{"formula": "Si₀.₅Ge₀.₅(001)/SiO₂ interface with Si₀.₅Ge₀.₅ pseudomorphically strained to Si", "case": "Si dangling bond (backed by two Si and one Ge, a centre of the Pb family) near the interface, 0.9 Å into the Si0.5Ge0.5 from interface 1, total charge 0, reaction: Si• + HF → Si-F + H", "xc": "HSE06 hybrid DFT", "remark": "one path at one site in one model; the released atom ends up bonded, not free; an end point may not be fully relaxed; more than one step, with one saddle converged; not checked against measurements", "energy of the transition state with respect to the neutral dangling bond plus free HF [eV]": 1.28}
{"formula": "Ga dangling bond with two As and one O back-bond near the Al₂O₃/Ga-terminated GaAs(001) interface", "case": "0.8 Å into the GaAs from interface 1, the upper cation-terminated (001) face of GaAs against Al2O3, total charge 0, reaction: among the atoms of Ga• + HF, a step that breaks As-Ga, Al-O and F-H and forms Al-F", "xc": "HSE06 hybrid DFT", "remark": "one path at one site in one model; a more direct path may be much lower; an end point may not be fully relaxed; not checked against measurements", "energy of the transition state with respect to the neutral dangling bond plus free HF [eV]": 0.20}
{"formula": "As_2O≡Ga• near Al₂O₃ on cation-terminated In₀.₅Ga₀.₅As(001)", "case": "0.5 Å into the In0.5Ga0.5As from interface 1, the upper cation-terminated (001) face of In0.5Ga0.5As against Al2O3, total charge 0, reaction: Ga• + HF → Ga-F + H", "xc": "LC-ωPBE", "remark": "one path at one site in one model; the released atom ends up bonded, not free; an end point may not be fully relaxed; more than one step, with one saddle converged; not checked against measurements", "energy of the transition state with respect to the neutral dangling bond plus free HF [eV]": 0.27}